With HSE06+D3(BJ), we obtain for triclinic C14H14Cl2N2OZn (space group P-1) (remark: doubtful: the cell isn't fully relaxed) a theoretical smallest direct gap of 2.792 eV and a hole mass (harmonic mean over directions) of 2.031 m_e.

Calculations on trigonal In2AlPAs2 (space group P3m1) (at 1.5 GPa) with HSE12s yield a theoretical smallest direct gap of 1.365 eV.